First-principles data

Task: estimate the DFT-r2SCAN result for an O monovacancy near the interface of Al2O3-capped, In-terminated InP(001) (0.1 Å into the amorphous Al2O3 from interface 1, the upper cation-terminated (001) face of InP against Al2O3, at a site bonded to 1 Al + 2 In) (remark: one site in one model; one charge is only metastable; includes a wider rearrangement of the stack; a charge may be bound only by the small cell; the same calculation in HSE06 missed its lab check).
Answer: (0/-1) charge transition level above the VBM of InP 1.45 eV and (-1/-2) charge transition level above the VBM of InP 1.76 eV